* Y5Ni2Sn (space group Fmmm), neutral Sn-on-Ni antisite, 32-atom cell: DFT-LDA mean density of states in a window of roughly ±0.4 eV centred on E_F 1.041 states/eV per atom
* Sc7P3 (space group P63mc), neutral P vacancy, 40-atom cell: OFR2 mean density of states in a window of roughly ±0.4 eV centred on E_F 1.000 states/eV per atom
* 6H-BaFeO3 (space group P63/mmc): r2SCAN+rVV10 mean density of states in a window of roughly ±0.4 eV centred on E_F 0.233 states/eV per atom, near-E_F spin polarization -90.68 %, max. atomic spin moment m_s 3.767 μ_B
* L10 MnPt: GGA-PBEsol (remark: doubtful: the run may have ended in a false, metastable or unconverged electronic or spin state) mean density of states in a window of roughly ±0.4 eV centred on E_F 0.654 states/eV per atom
* AlPt3 (space group P4/mbm, No. 127), Bi substitutional on Pt (site 3 of 3), 1/24 substitution: LAK mean density of states in a window of roughly ±0.4 eV centred on E_F 0.406 states/eV per atom
* Co3Mo4 (space group P6/mmm, No. 191), vanadium substitutional on Mo (14-fold site), with 25% vanadium: HSE03 (remark: doubtful) mean density of states in a window of roughly ±0.4 eV centred on E_F 0.665 states/eV per atom
* awaruite (FeNi3), Rh substitutional on Fe, 1/8 substitution: HSE mean density of states in a window of roughly ±0.4 eV centred on E_F 0.239 states/eV per atom, near-E_F spin polarization -9.58 %, cell spin magnetic moment 45.68 μ_B, max. atomic spin moment m_s 3.517 μ_B
* Hf4N2SZn (space group P-6m2, No. 187): vdW-DF3-opt1 mean density of states in a window of roughly ±0.4 eV centred on E_F 0.311 states/eV per atom
* AlBiS2 (space group C2/m, No. 12), Pb substitutional on Al, 1/8 substitution: rVV10 (remark: doubtful) mean density of states in a window of roughly ±0.4 eV centred on E_F 0.169 states/eV per atom
* LaMgNi2Si2 (space group P-3m1, No. 164): r2SCAN+SOC mean density of states in a window of roughly ±0.4 eV centred on E_F 0.572 states/eV per atom
* NbS (space group P3m1), Al substituting for Nb, 1 in 18: GGA-PBEsol mean density of states in a window of roughly ±0.4 eV centred on E_F 0.596 states/eV per atom
* PtS6SnTa (space group P1, No. 1), Nb substitutional on Ta, 1/4 substitution: r2SCAN+rVV10 (remark: doubtful: the cells may differ in a second way, such as a distortion that only some of them made, so their differences needn't come from the stated change) mean density of states in a window of roughly ±0.4 eV centred on E_F 0.230 states/eV per atom
* Au3Hf2Rh (space group P4mm, No. 99): HSE mean density of states in a window of roughly ±0.4 eV centred on E_F 0.341 states/eV per atom
* Ca2Ga4SiZn3 (space group C222, No. 21): r²SCAN mean density of states in a window of roughly ±0.4 eV centred on E_F 0.232 states/eV per atom
* Al8Ni (space group I4/mmm, No. 139): OFR2 mean density of states in a window of roughly ±0.4 eV centred on E_F 0.427 states/eV per atom
* Ag2Cu (space group P3m1, No. 156), Zn substitutional on Ag (site 3 of 6), 1/24 substitution: GGA-PBEsol mean density of states in a window of roughly ±0.4 eV centred on E_F 0.270 states/eV per atom
* Cu3O12Ru4 (space group Im-3, No. 204): TM mean density of states in a window of roughly ±0.4 eV centred on E_F 0.696 states/eV per atom
* La2MgSi3Zn4 (space group P-4m2, No. 115), Ni substitutional on Zn (site 3 of 3), with 25% nickel: r2SCAN+SOC mean density of states in a window of roughly ±0.4 eV centred on E_F 0.343 states/eV per atom
* La3Ru2Zn9 (space group C2/m, No. 12), neutral Ru on the La site (17-fold site), simulation box of 28 atoms: GGA-PBEsol mean density of states in a window of roughly ±0.4 eV centred on E_F 0.606 states/eV per atom
* Ca4Rh3H12 (space group Im-3m), N substituting for H (1-fold site), 1 in 24: HSE (remark: doubtful) mean density of states in a window of roughly ±0.4 eV centred on E_F 0.072 states/eV per atom
* AlLa4Sn3 (space group Pmm2, No. 25), neutral missing La atom (next to 7 Sn), simulation box of 32 atoms: TASK mean density of states in a window of roughly ±0.4 eV centred on E_F 0.661 states/eV per atom
* CNP2V4 (space group P-3m1, No. 164), neutral missing N atom, simulation box of 32 atoms: r²SCAN mean density of states in a window of roughly ±0.4 eV centred on E_F 0.508 states/eV per atom
* iron disilicide (space group P4/mmm, No. 123): r2SCAN+SOC mean density of states in a window of roughly ±0.4 eV centred on E_F 0.383 states/eV per atom
* Sr8Pd5Au (space group I-4), Ag substituting for Pd (site 1 of 2), 5% Ag: TASK mean density of states in a window of roughly ±0.4 eV centred on E_F 0.431 states/eV per atom